First-principles data

Q: What does rev-vdW-DF2 give for Ta in place of one Al atom in the top plane of the Al/Rh-terminated RhAl(110) surface?
A: The height of Ta above the clean surface's top atoms is -0.03 Å, the displacement of Ta from the lattice site is 0.03 Å, the distance from Ta to the nearest Rh is 2.60 Å, the distance from Ta to the nearest Al is 3.02 Å, the Bader charge of Ta is 1.19 e and the largest displacement of a host atom is 0.12 Å.

Task: estimate the rev-vdW-DF2 result for the Ta_Si defect 0.6 Å beneath the Co/Si-terminated (100) surface of CoSi.
Answer: height of Ta above the clean surface's top atoms -0.57 Å, displacement of Ta from the lattice site 0.07 Å, distance from Ta to the nearest Co 2.36 Å, distance from Ta to the nearest Si 2.73 Å, Bader charge of Ta 1.10 e and largest displacement of a host atom 0.14 Å

Task: estimate the rev-vdW-DF2 result for Ta substituting for one Mo atom at a depth of 3.1 Å in Si-terminated tetragonal MoSi2(112).
Answer: height of Ta above the clean surface's top atoms -3.01 Å, displacement of Ta from the lattice site 0.06 Å, distance from Ta to the nearest Si 2.63 Å, distance from Ta to the nearest Mo 3.15 Å, Bader charge of Ta 0.74 e and largest displacement of a host atom 0.14 Å

Task: estimate the rev-vdW-DF2 result for Ta substituting for one W atom at a depth of 1.5 Å in W(100).
Answer: height of Ta above the clean surface's top atoms -1.45 Å, displacement of Ta from the lattice site 0.03 Å, distance from Ta to the nearest W 2.55 Å, Bader charge of Ta 0.66 e and largest displacement of a host atom 0.07 Å

Q: What does rev-vdW-DF2 give for Ta-substituted Pd(100) (one host atom replaced in the top layer)?
A: The height of Ta above the clean surface's top atoms is -0.18 Å, the displacement of Ta from the lattice site is 0.18 Å, the distance from Ta to the nearest Pd is 2.61 Å, the Bader charge of Ta is 1.42 e and the largest displacement of a host atom is 0.19 Å.

Task: estimate the rev-vdW-DF2 result for substitutional Ta at the Si site 4.2 Å below the Ru/Si-terminated CsCl-type RuSi(110) surface.
Answer: height of Ta above the clean surface's top atoms -4.16 Å, displacement of Ta from the lattice site 0.05 Å, distance from Ta to the nearest Ru 2.56 Å, distance from Ta to the nearest Si 2.93 Å, Bader charge of Ta 1.34 e and largest displacement of a host atom 0.12 Å

Task: estimate the rev-vdW-DF2 result for Ta substituting for one Rh atom at a depth of 5.2 Å in Rh(110).
Answer: height of Ta above the clean surface's top atoms -5.25 Å, displacement of Ta from the lattice site 0.02 Å, distance from Ta to the nearest Rh 2.67 Å, Bader charge of Ta 1.45 e and largest displacement of a host atom 0.08 Å

Q: What does rev-vdW-DF2 give for Ta substituting for one W atom at a depth of 3.1 Å in Si-terminated tetragonal WSi2(112)?
A: The height of Ta above the clean surface's top atoms is -3.08 Å, the displacement of Ta from the lattice site is 0.05 Å, the distance from Ta to the nearest Si is 2.64 Å, the distance from Ta to the nearest W is 3.16 Å, the Bader charge of Ta is 0.77 e and the largest displacement of a host atom is 0.29 Å.

Q: What does rev-vdW-DF2 give for a single Ta_Si defect 1.4 Å beneath the Si-terminated NiSi2(111) surface?
A: The height of Ta above the clean surface's top atoms is -1.40 Å, the displacement of Ta from the lattice site is 0.04 Å, the distance from Ta to the nearest Ni is 2.40 Å, the distance from Ta to the nearest Si is 2.64 Å, the Bader charge of Ta is 1.13 e and the largest displacement of a host atom is 0.14 Å.

Task: estimate the rev-vdW-DF2 result for Si-terminated IrSi(011) with one Ir atom 0.6 Å below the surface replaced by Ta (c > a > b cell setting).
Answer: height of Ta above the clean surface's top atoms -0.25 Å, displacement of Ta from the lattice site 0.35 Å, distance from Ta to the nearest Si 2.52 Å, distance from Ta to the nearest Ir 2.58 Å, Bader charge of Ta 1.09 e and largest displacement of a host atom 0.29 Å

Task: estimate the rev-vdW-DF2 result for Ta substituting for one Mo atom 0.7 Å beneath the stepped Mo(321) surface.
Answer: height of Ta above the clean surface's top atoms -0.64 Å, displacement of Ta from the lattice site 0.11 Å, distance from Ta to the nearest Mo 2.69 Å, Bader charge of Ta 0.44 e and largest displacement of a host atom 0.05 Å

Q: What does rev-vdW-DF2 give for Ta in place of one Zr atom 1.1 Å below the Si-terminated ZrSi2(021) surface (axes c < a < b)?
A: The height of Ta above the clean surface's top atoms is -1.29 Å, the displacement of Ta from the lattice site is 0.20 Å, the distance from Ta to the nearest Si is 2.62 Å, the Bader charge of Ta is 0.91 e and the largest displacement of a host atom is 0.16 Å.